First-principles data

formula & symmetry & case & method & remark & result & expt. \\
\hline
BN & - & neutral nitrogen vacancy defect (VN) in a sheet, cell size N$_{atoms}$ = 32 & RPBE & - & E$_{vac}$ − E$_{VBM}$ 3.07 eV & - \\
Sc$_{9}$B$_{3}$InSn$_{2}$ & P-3m1, #164 & - & r2SCAN & - & volume per atom 20.3 Å^3/atom & - \\
Cs4SnGeI7Cl5 & P1 & - & r2SCAN+D3(BJ)-ATM & - & volume per atom 39.0 Å^3/atom & - \\
FeSi-type AuBe(001) & - & film 7.0 angstroms in thickness & PBE & doubtful: it includes the strain energy of another functional's geometry & surface energy 1.34 J/m^2 & - \\
TiSiC$_{2}$ & P3m1, #156 & carbon-site phosphorus (PC) (site 6 of 6), 1/18 substitution & r2SCAN & doubtful & total spin moment m$_{s}$ of the cell 0.013 μ_B; maximum atom-resolved spin moment 0.006 μ_B & - \\
fcc Ni & - & - & PBE & - & lattice parameter along the a axis 3.518 Å; calculated density 8.955 g/cc; mean nearest-neighbor separation 2.487 Å; minimum interatomic distance 2.487 Å & a = 3.524 Å (powder, standard reference value, from (222) reflection, X-ray diffraction), density = 8.8 g/cm³ (fcc, 298 K) \\
CoMoS$_{2}$Se$_{2}$ & Cm, #8 & 2D sheet, 1 monolayer & rev-vdW-DF2 & - & work function φ 5.12 eV & - \\
cuprite (Cu$_{2}$O) & - & copper-site zinc (ZnCu), 1/16 substitution & WC & - & theoretical max. energy gap near E$_{F}$ 0.343 eV; theoretical HOMO-LUMO gap 0.000 eV & undoped Cu2O (Pn-3m): band gap = 2.2 eV (direct) \\